Simulation summary

Compound; Space group; Functional; Mean interband ε″ (800–2500 nm)
monoclinic Ni2Sr3As4; C2/m; r²SCAN; 13